Calculated properties

r²SCAN gives rhombohedral Ga₄AlInN₆ [R3, No. 146] a harmonic average of the effective mass of holes over crystal directions of 0.465 m0, a Voigt–Reuss–Hill shear modulus of 103.5 GPa, a VRH Young's modulus of 262.2 GPa, an elastic stiffness constant C11 of 340.3 GPa and an elastic stiffness constant C12 of 130.4 GPa.
HSE06 gives monoclinic Hf₂PtSi₂ [C2/m, No. 12] (keeping the Hf₂NiSi₂ lattice) a calculated band gap of 0.00 eV.
PET-OMAD-S (machine-learned potential) gives hexagonal SrRh₆Sn₃As [P6̄m2, No. 187] (remark: without LO-TO splitting) a highest-frequency Γ mode without LO–TO splitting of 236 cm⁻¹.
PBEsol gives MgAl2O4 [R3m] (-1.2% uniaxial strain along [11-20]) a calculated band gap of 4.67 eV.